DFT results

Calculations on In2AlGaN4 (space group P3m1, #156) with DFT (PBEsol) yield an a-axis lattice constant of 3.330 Å, a c lattice constant of 10.95 Å, a mass per unit volume of 6.037 g/cm3 and an average nearest-neighbor distance ⟨d_NN⟩ of 1.973 Å.
With WC, we obtain for Ba2H3NO6 (space group P-62m, #189) (ε_biax = +1.2% in the (0001) plane) a ΔE vs. the undeformed cell of 1.199 meV/atom and a half-trace of the in-plane stress tensor (compression negative) of 1.243 GPa.
With MS2, we obtain for a sheet of MoSe2 (+3% biaxial strain in its plane) an electron affinity of 4.39 eV.
With HSE06@PBE, we obtain for GeSi5N8 (space group R-3m, #166) (+2.4% (0001) biaxial strain, out-of-plane dimension fixed) a computed E_g^dir of 3.268 eV.